Calculations on an N atom (bonded to N, and to Hf of the surface) of intact adsorbed N2 on fluorinated m-HfO2(001) with 7.6 bridging F/nm² (adsorbate coverage of 0.95 per nm²) with r²SCAN+rVV10 (remark: one of several forms of this termination; the surface is metastable, as it has a lower form) yield a bonded N–N distance of 1.09 angstrom, a bond length between adsorbate N and surface Hf of 2.54 angstrom and a vertical position with respect to the top non-H surface atom prior to adsorption of 1.2 angstrom. Calculations on a defect pair of a nitrogen atom occupying an oxygen lattice site and a nitrogen atom occupying an oxygen lattice site (N_O–N_O) in A-type lanthana (charge state +2, occupying a 6-coordinated and a 4-coordinated O site, Cs point symmetry) with RPBE at r²SCAN's lattice yield a N-N bond distance at the defect site of 1.267 angstrom.